We ran HSE06 on r2SCAN geometries on a Ga atom (bonded to 4 O; 3.98 Å from the defect) at interstitial H (charge +1; as a hydroxyl; nearest metals Zn at 2.3 Å, Zn at 2.6 Å, Zn at 2.6 Å, Zn at 2.7 Å and Ga at 2.8 Å) in InGaZnO4 in the amorphous phase (remark: such values missed their lab check; a learned potential made the glass) and found that its quadrupole coupling C_Q of ⁷¹Ga is -30.1 MHz.
When a Ga atom (bonded to 4 O; 3.12 Å from the defect) at an O vacancy holding one H (charge +1; as H on metal; the missing O was bonded to 1 In and 2 Ga; nearest metals Ga at 1.8 Å, In at 2.1 Å, Ga at 2.8 Å, Ga at 3.2 Å and Ga at 3.2 Å) in amorphous indium gallium zinc oxide with an atomic ratio of In:Ga:Zn = 1:3:2 is calculated with r²SCAN (remark: such values missed their lab check; a learned potential made the glass), the quadrupole coupling C_Q of ⁷¹Ga is 17.3 MHz and the field-gradient asymmetry η is 0.29.
We ran HSE06 on r2SCAN geometries on a Ga atom (bonded to 5 O; 3.26 Å from the defect) at interstitial H (charge +1; as a hydroxyl; nearest metals Ga at 2.3 Å, Ga at 2.4 Å, Ga at 2.4 Å, Ga at 2.8 Å and Ga at 3.0 Å) in Ga2O3 in the amorphous phase (remark: such values missed their lab check; a learned potential made the glass) and found that its quadrupole coupling C_Q of ⁷¹Ga is -13.0 MHz.
When a Ga atom (neighbours O at 1.80, 1.86 and 1.89 Å; H at 1.62 Å; nearest metal Ga at 2.83 Å; 1.62 Å from the defect) at an O vacancy holding one H (charge -1; as H on metal; the missing O was bonded to 1 In and 2 Ga; nearest metals Ga at 1.9 Å, Ga at 2.0 Å, In at 2.2 Å, In at 3.1 Å and Ga at 3.2 Å) in amorphous In-Ga oxide (In:Ga = 1:1) is calculated with LAK on r2SCAN geometries (remark: such values missed their lab check; a learned potential made the glass; it may ionize in a larger cell; metals trap two of the electrons, and in HSE06 such forms are almost never as stable as charge +1), the quadrupole coupling C_Q of ⁷¹Ga is -20.5 MHz and the field-gradient asymmetry η is 0.71.